r2SCAN predicts that ZrO2 [P42/nmc] (+1.2% biaxial strain in the (001) plane) has a calculated band gap of 4.41 eV. Experimentally, unstrained ZrO2 (tetragonal, P42/nmc) has a band gap of 5.8 eV.

LDA predicts that 2H-carborundum (starting prototype: wurtzite) has a calculated band gap of 2.24 eV. Experimentally, SiC (P63mc) has a band gap of 3.2 eV (2H).